First-principles data

Within SevenNet-0 (machine-learned potential), VFeCoGa (F-43m, cubic) (biaxial ε∥ = +1.6%, (001) plane) is found to have a total energy per atom referenced to zero strain of 2.607 meV/atom and a mean in-plane normal stress in the tension-positive convention of 2.319 GPa.
Within PBEsol, MgSO4 (I-4) (+1% uniaxial strain along [001], other dimensions held) is found to have a total energy per atom referenced to zero strain of -0.090 meV/atom and a uniaxial normal stress (compression negative) of 0.233 GPa.
GaAl2As2Sb (I-4m2) (+0.75% uniaxial strain along [100]) was studied in PBEsol, where its total energy per atom referenced to zero strain equals 0.392 meV/atom and its uniaxial normal stress (compression negative) equals 0.700 GPa.
GaAl2P3 (I-4m2) (-2% biaxial strain in the (001) plane) was studied in r2SCAN, where its total energy per atom referenced to zero strain equals 7.731 meV/atom and its mean in-plane normal stress in the tension-positive convention equals -3.058 GPa.
Within PET-OMAD-S (machine-learned potential), Mg3BN3 (P4/mmm, tetragonal) (uniaxially strained by +2% along [001]) is found to have a total energy per atom referenced to zero strain of 3.138 meV/atom and a uniaxial normal stress (compression negative) of 4.717 GPa.
Within r2SCAN, AlB3N4 (P-4m2, tetragonal) (biaxial ε∥ = +1.2%, (001) plane) is found to have a total energy per atom referenced to zero strain of 3.987 meV/atom and a mean in-plane normal stress in the tension-positive convention of 8.069 GPa.
In4Al2P3Sb3 (P3m1, trigonal) (uniaxially strained by +0.8% along [11-20]) was studied in mBEEF, where its total energy per atom referenced to zero strain equals 0.043 meV/atom and its uniaxial normal stress (compression negative) equals 0.545 GPa.
Within PET-OMAD-S (machine-learned potential), LaSc2Ga3 (P4/mmm) (-1.6% biaxial strain in the (001) plane) is found to have a total energy per atom referenced to zero strain of 1.435 meV/atom and a mean in-plane normal stress in the tension-positive convention of -0.637 GPa.
Ba6Sr2MgCa3 (Imm2, orthorhombic) (uniaxially strained by -0.75% along [100]) was studied in PBEsol, where its total energy per atom referenced to zero strain equals 0.079 meV/atom and its uniaxial normal stress (compression negative) equals -0.075 GPa.
chalcopyrite CuInSe2 (uniaxially strained by -1.6% along [110]) was studied in r2SCAN, where its total energy per atom referenced to zero strain equals 1.283 meV/atom and its uniaxial normal stress (compression negative) equals -1.052 GPa.
InAl2N3 (I-4m2, tetragonal) (biaxial ε∥ = -0.5%, (001) plane) was studied in r2SCAN, where its total energy per atom referenced to zero strain equals 0.475 meV/atom and its mean in-plane normal stress in the tension-positive convention equals -1.175 GPa.
Within OFR2, AgAlO2 (P6_3/mmc, hexagonal) (uniaxially strained by +1.5% along [1-100]) is found to have a total energy per atom referenced to zero strain of 1.942 meV/atom and a uniaxial normal stress (compression negative) of 3.885 GPa.
Within PBEsol+D3(BJ), Al2Se3 (Cc, monoclinic) (biaxial ε∥ = +2%, (001) plane) is found to have a total energy per atom referenced to zero strain of 4.563 meV/atom and a mean in-plane normal stress in the tension-positive convention of 1.498 GPa.
Within WC, InAl2NP2 (I-4m2, tetragonal) (uniaxially strained by -3% along [001]) is found to have a total energy per atom referenced to zero strain of 3.008 meV/atom and a uniaxial normal stress (compression negative) of -1.722 GPa.
Within PBEsol, Cu2ZnSiS4 (Pc, monoclinic) ((100)-plane biaxial strain: +2.4%, cell clamped out of plane) is found to have a total energy per atom referenced to zero strain of 12.00 meV/atom and a mean in-plane normal stress in the tension-positive convention of 4.326 GPa.
Within LDA, As2SSe2 (R-3m, rhombohedral) (biaxial ε∥ = +3%, (0001) plane) is found to have a total energy per atom referenced to zero strain of 14.80 meV/atom and a mean in-plane normal stress in the tension-positive convention of 3.676 GPa.
RbTaF3 (Pm-3m, cubic) (biaxial ε∥ = -2.25%, (001) plane) was studied in r2SCAN+SOC (remark: doubtful), where its total energy per atom referenced to zero strain equals 7.468 meV/atom.
hexagonal Y2O3 (P-3m1, trigonal) (biaxial ε∥ = +0.8%, (0001) plane) was studied in mBEEF, where its total energy per atom referenced to zero strain equals 1.655 meV/atom and its mean in-plane normal stress in the tension-positive convention equals 2.382 GPa.
CaWO4 (I41/a) (+1% uniaxial strain along [001]) was studied in PBEsol, where its total energy per atom referenced to zero strain equals 0.424 meV/atom and its uniaxial normal stress (compression negative) equals 1.067 GPa.
ordered Cd0.5Zn0.5SiAs2 (I-4, tetragonal) (biaxial ε∥ = +2%, (100) plane) was studied in PET-MAD-S 1.6 (machine-learned potential), where its total energy per atom referenced to zero strain equals 5.452 meV/atom and its mean in-plane normal stress in the tension-positive convention equals 1.872 GPa.
BaSrHf2O6 (R3) (+1.5% shear strain between [0001] and [11-20]) was studied in r2SCAN, where its total energy per atom referenced to zero strain equals 0.477 meV/atom and its shear stress component equals 0.662 GPa.
Within PBEsol+D3(BJ), ordered GaP0.75As0.25 (P3m1, trigonal) ((11-20)-plane biaxial strain: +1%, cell clamped out of plane) is found to have a total energy per atom referenced to zero strain of 2.699 meV/atom and a mean in-plane normal stress in the tension-positive convention of 2.055 GPa.
Al2B6N5P3 (P3m1, trigonal) ((0001)-plane biaxial strain: -4.5%, cell clamped out of plane) was studied in PBEsol, where its total energy per atom referenced to zero strain equals 62.95 meV/atom and its mean in-plane normal stress in the tension-positive convention equals -24.94 GPa.
Within MACE-MPA-0 (machine-learned potential), CoSi (Immm, orthorhombic) (+2.25% shear, axes [010] and [001]) is found to have a total energy per atom referenced to zero strain of 2.106 meV/atom and a shear stress component of 2.676 GPa.
A15 Ta3Au (uniaxially strained by +0.5% along [001]) was studied in MACE-MPA-0 (machine-learned potential), where its total energy per atom referenced to zero strain equals 0.309 meV/atom and its uniaxial normal stress (compression negative) equals 1.136 GPa.
Within r2SCAN, Al2Se2Te (I4_1md, tetragonal) (uniaxially strained by -4.5% along [100]) is found to have a total energy per atom referenced to zero strain of 11.51 meV/atom and a uniaxial normal stress (compression negative) of -2.885 GPa.
ordered Cs0.5Rb0.5K2TeH (I4/mmm, tetragonal) (ε = -4.5% along [110], all other strain components zero) was studied in LDA, where its total energy per atom referenced to zero strain equals 8.324 meV/atom and its uniaxial normal stress (compression negative) equals -2.029 GPa.
Within PBEsol, cubic ZnTe (uniaxially strained by -1.6% along [111]) is found to have a total energy per atom referenced to zero strain of 1.890 meV/atom and a uniaxial normal stress (compression negative) of -1.296 GPa.
InGa5P5Sb (P3m1, trigonal) (biaxial ε∥ = -1.2%, (0001) plane) was studied in GFN1-xTB (tight binding), where its total energy per atom referenced to zero strain equals 3.178 meV/atom and its mean in-plane normal stress in the tension-positive convention equals -1.828 GPa.
ScAuO2 (R-3m, rhombohedral) (biaxial ε∥ = +2%, (0001) plane) was studied in AM05, where its total energy per atom referenced to zero strain equals 7.025 meV/atom and its mean in-plane normal stress in the tension-positive convention equals 4.008 GPa.
Within PBEsol, BaHfP2O8 (C2/m, monoclinic) (uniaxially strained by -1.5% along [001]) is found to have a total energy per atom referenced to zero strain of 0.938 meV/atom and a uniaxial normal stress (compression negative) of -1.335 GPa.
ScCoIr2B2 (Cccm) (+2% biaxial strain in the (010) plane) was studied in PET-OMat-S (machine-learned potential), where its total energy per atom referenced to zero strain equals 11.91 meV/atom and its mean in-plane normal stress in the tension-positive convention equals 7.598 GPa.